PBE gives TiV2O5 [C2/c] a net moment of 0.50 μB per atom.
r²SCAN gives MnNi3H [No. 194] a density of 8.20 g/cm³, a cohesive energy of 4.04 eV/atom and a states at Fermi level of 0.645 per eV per atom.
r2SCAN+U predicts that TiNb2O3 [P4/mmm] has a bulk modulus of 249 GPa.
r²SCAN predicts that CuNi4O5 [C2] has a volume of 9.2 Å³ per atom.
r2SCAN+D4 gives SbBr4Cl [P-1] a net moment of 0.00 μB per atom.
r²SCAN gives Ag2ZnIn2S5 [No. 8] a volume of 23.5 Å³ per atom.
PBE gives Cs2ZrTe3 [No. 12] (no spin) a volume of 51.7 Å³ per atom.
r²SCAN predicts that CsKVF7 [No. 59] has a net moment of 0.00 μB per atom.